Crystal  Case  Functional  Remark  Lower estimate of log10 of the relative uptake rate, Ru(0001) vs. TiO2, at T = 150 °C  Upper bound on log10 of the uptake-rate ratio, Ru(0001) to TiO2, at 150 °C
clean Ru(0001) compared with amorphous TiO2 with an OH density of 4.1 nm⁻²  initial uptake of bis(ethylcyclopentadienyl)ruthenium after the inhibitor butanal (100 Pa; a layer with a one-molecule gap in each cell wherever it stays), precursor partial pressure 10 Pa  transition-state theory on optB88-vdW//r2SCAN+rVV10 (no better than guessing on published processes)  r2SCAN+rVV10 missed its lab check on sticking probabilities; first steps on ideal surfaces, not a film's selectivity; one patch of a glass that a learned potential made; the limits are for a further step that takes 1 s or no time; this approach missed its lab check on selectivity; uptake on Ru(0001) may be too high; uptake on TiO2 is rough  0.0  11.5